DFT results

At the HSE06-D3(BJ)//r2SCAN+rVV10 level, benzenethiol adsorbed on amorphous Si3N4 with 4.3 NH2 and 4.3 NH per nm² (1.16 nm² cell) (remark: not checked against measurements; one patch of a glass that a learned potential made; the slab has a lower form) shows a molecular adsorption energy (negative if bound) of -0.97 eV.

According to r2SCAN+rVV10, the reaction O-H* + Mo(NtBu)2(NMe2)2 → O-Mo(NtBu)2(NMe2)* + HNMe2 (Mo(NtBu)2(NMe2)2 = bis(tert-butylimido)bis(dimethylamido)molybdenum) at a full inhibitor layer of (dimethylamino)trimethylsilane (bound by SiMe3(NMe2) + H* → SiC3H9* + C2H7N; 2.7 per nm²) on amorphous Al2O3 with 7.2 OH per nm² (1.11 nm² cell) (remark: not checked against measurements; crowded by its periodic images; one patch of a glass that a learned potential made; the slab has a lower form) has an activation barrier (from the adsorbed state) of 2.92 eV.

According to HSE06 ΔSCF on r2SCAN+rVV10 geometries, a Br atom (bonded to Zr of the surface; accepting 2 H bonds from O) of reacted HBr (split into Br (on Zr) and H (on O)) on hydroxylated (-111) surface of monoclinic ZrO2 with 4.5 bridging OH groups per nm² (adsorbate coverage of 0.75 per nm²) (remark: its lab check passed, but had no case like this; other products may be lower) has a core-level Br 3d5/2 binding energy (from the vacuum level of the adsorbate-free surface, calibrated to one measured line) of 73.23 eV.

According to DD-PBE0, N_O in amorphous In-Zn oxide (In:Zn = 2:1) (mean value over the sites) (remark: a learned potential made the glass; not checked against measurements, and a related check on crystals missed) has a transition level below conduction band (+1/-1) of 0.52 eV and a transition level above valence band (+1/-1) of 2.02 eV.